Calculated properties

We ran a mean-field microkinetic model on RPBE//rev-vdW-DF2 (worse than guessing on published processes) on MoSi$_2$ thermal ALD using MoCl$_4$ first, SiH$_4$ second and H$_2$ third, on the Mo/Si-terminated tetragonal MoSi$_2$(110) substrate (doses: 10 Pa for 2 s then 100 Pa for 10 s then 100 Pa for 10 s, with 5 s purges) (remark: this model missed its lab check; self-limited growth) and found that its net Mo growth per cycle (200 °C) is 2.8 atoms/nm² and its net Si growth per cycle (200 °C) is 5.6 atoms/nm².
When the MoOCl$_4$/Si$_2$H$_6$ thermal ALD process for Mo on Mo(111) (doses: 10 Pa for 2 s then 100 Pa for 10 s, with 5 s purges) is calculated with a mean-field microkinetic model on RPBE//rev-vdW-DF2 (worse than guessing on published processes) (remark: this model missed its lab check; some by-products' volatility is assumed; self-limited growth, with solid MoSi2 favoured), the net Mo growth per cycle (200 °C) is 0.63 atoms/nm².
We ran a mean-field microkinetic model on RPBE//rev-vdW-DF2 (worse than guessing on published processes) on thermal ALD, film: Mo$_5$Si$_3$, starting surface: Mo$_5$Si$_3$(110), Si-terminated, pulse sequence: MoCl$_5$, Si$_2$H$_6$ (doses: 10 Pa for 2 s then 100 Pa for 10 s, with 5 s purges) (remark: this model missed its lab check; some by-products' volatility is assumed; no growth of Mo5Si3; that may be false, as this functional puts deposition too far uphill) and found that its net Mo growth per cycle (100 °C) is 0.00 atoms/nm² and its net Si growth per cycle (100 °C) is 0.00 atoms/nm².